{"formula": "ordered Ge₀.₅Sn₂.₅N₄", "sg": "No. 216", "case": "[001] axis strained uniaxially by -3%", "xc": "SCAN", "effective mass of electrons [m0]": 0.13}
{"formula": "ordered Sn₀.₅Si₀.₅O₂", "sg": "No. 173", "xc": "DFT (PBE)", "volume [Å^3/atom]": 20}
{"formula": "wurtzite GaN", "sg": "P63mc", "case": "+2.4% biaxial strain in the (11-20) plane", "xc": "DFT (PBE)", "remark": "doubtful", "average ε_∞": 6.314, "isotropically averaged refractive index n(λ → ∞)": 2.513, "experiment": "unstrained GaN (P63mc): electronic permittivity = 5.47 (from refractive index squared); unstrained GaN (wurtzite, P63mc): refractive index = 2.35 (at 1000 nm)"}
{"formula": "IrNiSi2", "sg": "Pm", "xc": "DFT (r2SCAN)", "theoretical electronic band gap [eV]": 0.0}